When hafnium disilicide (P6422) is calculated with r²SCAN, the modulus of elasticity in shear is 114 GPa and the tensile modulus is 271 GPa.
We ran r²SCAN on Sc4C5 (Pbam) and found that its net magnetization is 0.00 μB per atom.
We ran HSE on Al2Ge2O7 (C2/c) and found that its calculated band gap E_g is 5.61 eV.
When the (211) facet of BiPtTi6 (Pm-3) is calculated with r²SCAN, the E_vac − E_F is 3.69 eV.
We ran r²SCAN on the (130) facet of K2SiAs2 (Ibam) and found that its surface energy is 0.26 J/m².
When GeSb2Se4 (R3m) is calculated with r2SCAN+rVV10, the net magnetization is 0.00 μB per atom.
When Rh3Y7 (P63mc) is calculated with r²SCAN, the formation energy per atom is -0.61 eV per atom.
When YPd4Au7 (P-1) is calculated with r²SCAN, the net magnetization is 0.00 μB per atom.
We ran HSE on LiCuIn2Te4 (I-4) and found that its calculated direct gap E_g^dir is 1.52 eV and its calculated energy gap including spin-orbit interaction is 1.25 eV.
We ran G₀W₀@r2SCAN on dibismuth tetroxide (C2/c) (against: water) and found that its calculated G₀W₀ gap is 2.51 eV. In experiments on BiO2 (C2/c), the optical gap is 2.0 eV (monoclinic, powder, UV-Vis diffuse reflectance).
We ran r2SCAN, from the Fermi surface on CsCl-type nickel beryllide and found that its mean plasma energy ħω_p is 6.59 eV.
When NbSn8Pb7Te16 (Cm) is calculated with r2SCANh, the net magnetization is 0.09 μB per atom.
When CuTi3S (Cmcm) is calculated with r²SCAN, the bulk modulus B_0 is 127 GPa.
When AlNiTa4 (P4/mcc) is calculated with r²SCAN, the mean E_vac for a set of vacancies is 2.93 eV.
We ran r²SCAN on Zr6ZnGa (P4/mmm) and found that its modulus of elasticity in shear is 52 GPa and its tensile modulus is 132 GPa.
We ran r2SCANh on W7VZn16O32 (C2) and found that its volumetric mass density is 6.58 g cm⁻³ and its ΔE vs. competing phases is 153 meV atom⁻¹.